Simulation summary

r2SCAN on HSE06 geometries run on 3C-SiC [F-43m], Au_Si, 3C polytype, charge +1, spin 1, about C1 symmetry, nucleus: Au with 4 C at 2.10 to 2.12 Å, part of the defect, 2.12 Å from the atom with the most spin (remark: transition-metal guests' couplings missed their lab check; the ground state is unsure; the orbital term is left out, and may be large) finished: ¹⁹⁷Au isotropic hyperfine coupling constant = -71.8 MHz, dipolar part T of the ¹⁹⁷Au hyperfine coupling (A∥ = a_iso + 2T) = -9.86 MHz